Calculated properties

At the HSE06 ΔSCF on r2SCAN+rVV10 geometries level, a surface Ga atom (bonded to H and 3 O; 1.9 Å below the adsorbate-free surface's top heavy atom) beside reacted SiH3(NMe2) (split into C2H8NSi (on O and Zn) and H (on Ga)) on pristine surface of amorphous InGaZnO₄ (coverage 0.86 per nm²) (remark: its lab check passed, but had no case like this; one small patch, and a learned potential made the glass; other products may be lower) shows a Ga 2p3/2 binding energy shift relative to the substrate peak of -0.13 eV.

According to rev-vdW-DF2//r2SCAN+rVV10, the reaction OH* + MeSH → SMe* + H2O (MeSH = methanethiol) on a-SiO₂ with a surface OH coverage of 4.1 per nm² (1.45 nm² cell) (remark: not checked against measurements; one patch of a glass that a learned potential made; the reference surface relaxed to a lower form; the slab has a lower form) has a ΔE, separated reactants → adsorbed products of 0.31 eV, a ΔE_rxn (separated reactants → separated products) of 0.68 eV and a desorption energy of the gaseous by-product of 0.37 eV.